DFT results

formula	symmetry	case	method	remark	result
organosilicate glass (SiCOH) with one methyl group to each Si (modelled as Si22C22O33H66)	-	one H2 molecule, at one cell's lowest site, centred 2.39 Å from the nearest atom of the undisturbed glass, closest contact H to H 2.47 Å, at rest	r²SCAN+rVV10	the glass is a bond-switching model	net charge of the molecule from Bader analysis 0.00 e; molecular bond length 0.747 Å; Δr$_{max}$ of the host atoms 0.20 Å; strain energy of the glass network 0.01 eV
an N dangling bond (backed by three Ga) near the interface of Al2SiO5 on GaN(0001)	-	1.1 Å into the GaN from interface 2, the N face, (000-1), of GaN against Al2SiO5, total charge +1, reaction: among the atoms of N-H + H on an anion, a step that breaks N-H, Al-O, O-H, O-Al, Al-O and Al-O and forms N-H, Al-O, O-Al, Al-O, O-Al and O-H	r²SCAN + transition-state theory with a kT/h prefactor	one path at one site in one model; a more direct path may be much lower; an end point may not be fully relaxed; more than one step, with one saddle converged; not checked against measurements	log10 k$_{r}$ (s⁻¹, ZPE-corrected, T = 125 °C) -15.2; log10 k$_{r}$ (s⁻¹, ZPE-corrected, T = 400 °C) -3.5
adsorbate-free Ru(0001)	-	surface Ru atom (bonded to 12 Ru; 2.0 Å below the surface's top heavy atom; one of 16 alike)	RPBE ΔSCF on r²SCAN+rVV10 geometries	-	binding energy of the Ru 3d5/2 photoemission line (zero at the Fermi level, calibrated using one measured line) 280.16 eV; Ru 3d5/2 relative binding energy (substrate line set to zero) 0.16 eV
W	Im-3m	free-standing 1.19 nm thick (111) film, 13 ML thick	RPBE on rescaled r²SCAN geometries	-	Fermi-level DOS per atom 0.555 states/(eV atom)
180° domain wall on (110) in polar orthorhombic (Pca21) Hf$_{0.5}$Zr$_{0.5}$O$_{2}$	-	with the tetragonal pattern reversed and the polar layers shifted by half a cell, cations ordered in planes that alternate along c	HSE06 on r²SCAN+rVV10 geometries	not checked against measurements	theoretical electronic band gap (of a single domain, on the supercell's k-mesh) 5.6 eV; theoretical electronic band gap (with the walls, on the supercell's k-mesh) 5.1 eV; ΔE$_{VBM}$ relative to a single domain 0.26 eV; ΔE$_{c}$ relative to a single domain -0.24 eV
amorphous multicomponent oxide with In, Ga and Zn cations in a mole ratio of 1:2:1	-	O atom (neighbours Ga at 1.90 Å (which has 4 O), Zn at 1.99 Å (4 O), In at 2.13 Å (6 O), In at 2.20 Å (6 O)), quenched structure 4, no defects	r²SCAN ΔSCF	not checked against measurements; a learned potential made the glass	E$_{B}$(O 1s) − ⟨E$_{B}$(O 1s, defect-free film)⟩ 0.52 eV
shorted FeCAP made of (001)-oriented Pca21 ZrO$_{2}$ and (0001)-oriented, tungsten-terminated WN electrodes	-	t$_{FE}$ = 8 cation layers, WN (NiAs type) strained to the FE, abrupt interfaces, single domain, P referenced to Fm-3m fluorite	RPBE on r²SCAN+rVV10 geometries	the same calculation in r2SCAN+rVV10 missed its lab check; the electrode is strained by up to 6.8%; includes any change in the interface's bonding	electron barrier change ΔΦ$_{n}$ upon polarization switching (away from the electrode minus toward it) 0.01 eV
hydrogen-terminated 4H-SiC(000-1) surface	-	reaction SiH4(g) + H* → SiH3* + H2(g) (exchange with a surface group; the molecule's Si atom gives one of its own H atoms to the leaving group, and takes the surface's) at a surface C atom, 0.98 nm² surface cell	HSE06-D3(BJ)//r²SCAN+rVV10 with a ωB97M-V cluster correction	not checked against measurements	initial-state adsorption energy ΔE$_{ads}$ (negative if energetically favourable) -0.22 eV; energy of the separated products relative to the separated reactants -0.29 eV; energy change on going from infinitely separated reactants to surface-bound products, before any desorb -0.35 eV; energy cost of releasing the product molecule from the surface into the gas phase 0.05 eV